PBEsol gives Mg2CaSb2 [P-3m1] (+0.75% equibiaxial strain in (0001)) a strain along the (0001) plane normal of -0.503 %.